Calculated properties

Li6MgTe4 (space group Fd-3m) was studied in r²SCAN+rVV10, where its magnetic moment equals 0.00 μB per atom.

ZrMnAl (space group Cmcm) was studied in r²SCAN, where its magnetic moment equals 0.14 μB per atom.

Within r²SCAN, Ba27O26(O2) (space group I4/mmm) is found to have a magnetic moment of 0.00 μB per atom.

Ba2AcZr3AsO8 (space group P4mm) was studied in r²SCAN, where its magnetic moment equals 0.00 μB per atom.

NaLa3SiS3 (space group I4132) was studied in r²SCAN, where its magnetic moment equals 0.00 μB per atom.

Within r²SCAN+rVV10, Ta11Pd20Hg8 (space group Imm2) is found to have a magnetic moment of 0.00 μB per atom.

Se4N4 (space group C2/c) was studied in r²SCAN+rVV10, where its magnetic moment equals 0.00 μB per atom.

Within HSE, MgZn2O3 (space group Cc) is found to have a magnetic moment of 0.00 μB per atom.

Yb4Ir7As6 (space group Im-3m) was studied in r²SCAN (remark: the magnetic order is undecided), where its magnetic moment equals 0.09 μB per atom.

CsLiHfSe3 (space group Cmcm) was studied in r²SCAN+rVV10, where its magnetic moment equals 0.00 μB per atom.

TbNiGa4 (space group Cmcm) was studied in r²SCAN (remark: 4f moments left out), where its magnetic moment equals 0.00 μB per atom.

Within r²SCAN, Li2ScO2F (space group Pmmn) is found to have a magnetic moment of 0.00 μB per atom.

Zr12O23 (space group P1) was studied in r²SCAN, where its magnetic moment equals 0.00 μB per atom.

iron(II) oxide (FeO) (space group C2/c) was studied in HSE, where its magnetic moment equals 0.00 μB per atom.

Within r²SCAN, Fe4CoGa2 (space group R-3m) is found to have a magnetic moment of 1.63 μB per atom.

Within r²SCAN+rVV10, Si2O3S (space group C2/m) is found to have a magnetic moment of 0.00 μB per atom.

Within GGA-PBEsol, KNi4P3 (space group P4/mmm) is found to have a magnetic moment of 0.00 μB per atom.

Within r²SCAN, La3SbN (space group R-3m) (remark: the magnetic order is undecided) is found to have a magnetic moment of 0.07 μB per atom.

Within r²SCAN, ScZrHg2B3 (space group P-3m1) is found to have a magnetic moment of 0.00 μB per atom.

silver sulfide bromide (Ag3SBr) (space group Cmcm) was studied in r²SCANh, where its magnetic moment equals 0.00 μB per atom.

BaCa2H6 (space group P-62m) was studied in r²SCAN, where its magnetic moment equals 0.00 μB per atom.

silicon diselenide (SiSe2) (space group I41/a) was studied in r²SCAN+rVV10, where its magnetic moment equals 0.00 μB per atom.

CuZn5S5I (space group Pmc21) was studied in r²SCAN+rVV10, where its magnetic moment equals 0.00 μB per atom.

Within r²SCAN, CuAl2Se4 (space group I-42m) is found to have a magnetic moment of 0.00 μB per atom.